SevenNet-l3i5 (machine-learned potential) predicts that CaTi₂Ir₂ (I4/mmm) (pressure: 2.5 GPa) has a V/N of 19 Å³ per atom. DFT-HSE06 gives GdAg2Si2 (I4/mmm) a calculated bandgap energy of 0.0 eV. Measurements on unstrained Fe0.5Ni0.5 (alloy, Fm-3m) find an ordered moment of 2.54 μB (single crystal, for Fe, 300 K, disordered, neutron scattering). HISS predicts that L10 NiFe (P4/mmm) ([001], [100] shear strain component = +1.2%) (remark: doubtful: it relaxed to a cell whose proportions differ from the given one's by over 8%) has a density of states within about 0.2 eV of the Fermi energy of 0.172 states/eV per atom, a spin polarization around the Fermi energy of 16.36 %, a maximum spin magnetic moment on a single atom of 3.329 Bohr magnetons, a strain energy of -70.13 meV/atom and a shearing stress (τ) of -3.129 GPa. Experimentally, unstrained SnS2 (CdI2 type (C6), P-3m1) has a smallest direct gap of 2.88 eV (direct transition, optical absorption). HISS+SOC predicts that 4H-SnS₂ (P6₃mc) ([11̄00], [112̄0] shear strain component = +1.5%) has a calculated lowest direct bandgap of 2.827 eV.